GGA-PBEsol predicts that LiSi (Fd-3m, no. 227) has an average DOS within approximately ±0.2 eV of the Fermi level of 0.422 states/eV per atom.